Simulation summary

BLYP gives the (001) surface of Ti5VGa6 (Immm) (17.5 Å film) (remark: doubtful: it includes the strain energy of another functional's geometry) a surface energy γ of 0.88 J m-2. vdW-DF3-opt1 gives the AlCoLa(100) surface (Pbcm, orthorhombic) (16.7 Å film) (remark: doubtful: it includes the strain energy of another functional's geometry) a surface energy γ of 0.89 J m-2. HSEsol+SOC predicts that the Al3NbRh2(110) surface (P4/mmm, tetragonal) (8.3 Å film) (remark: doubtful: it includes the strain energy of another functional's geometry) has a surface energy γ of 2.25 J m-2. LDA predicts that the BeCl3Rb(010) surface (Cmc21, orthorhombic) (13.7 Å film) (remark: doubtful: it includes the strain energy of another functional's geometry) has a surface energy γ of 0.22 J m-2. PBEsol gives the Hg2CuTi-type CoGeMn2(110) surface (4.0 Å film) (remark: doubtful: the run may have ended in a false, metastable or unconverged electronic or spin state) a surface energy γ of 2.25 J m-2. HSE06 predicts that the (110) surface of Pt2Au (I4/mmm) (9.9 Å film) (remark: doubtful: it includes the strain energy of another functional's geometry) has a surface energy γ of 1.68 J m-2. HSE06 gives the (100) surface of In5PAs4 (Imm2) (8.5 Å film) a surface energy γ of 0.55 J m-2. HSE06 gives the (110) surface of Pt3AuZn4 (P4/mmm) (8.1 Å film) (remark: doubtful: it includes the strain energy of another functional's geometry) a surface energy γ of 1.51 J m-2.